DFT-r2SCAN run on Ag at the Σ7 (21-30)[0001] symmetric tilt grain boundary in hcp Ru, one solute atom per 0.61 nm² (remark: not checked against measurements; the host has moments that may be an artifact) finished: surface segregation energy from a substitutional site in bulk Ru, solute at its most stable site on either fracture surface (negative if bound) = -2.62 eV